{"formula": "free-standing rock-salt (Fm-3m) MgO(110) slab with 10 cation layers", "case": "2×2 cell, with 2 × (O replaced by NH) on each face per 50 Å² cell", "xc": "PBEsol on r2SCAN+rVV10 geometries", "remark": "not checked against measurements; sensitive to the arrangement of H", "size of the vacuum-level shift from one face to the other [eV]": 0.21}